With PBE0-D3(BJ), we obtain for the gas-phase reaction InMe2I → InMe2 + I a In-I distance to the leaving ligand in the reactant of 2.706 Å, a total Wiberg-Mayer bond order to the leaving ligand of 1.00, a relaxed force constant of the bond that breaks of 123 N/m, a Bader charge on the leaving ligand in the reactant of -0.54 e and an electronic dissociation energy to unrelaxed fragments of 352 kJ/mol.